Calculated properties

With r2SCAN+rVV10, we obtain for a film of In(110) on ZnP2(001) a shortest distance across of 2.65 Å and an interface dipole of -0.0518 eV.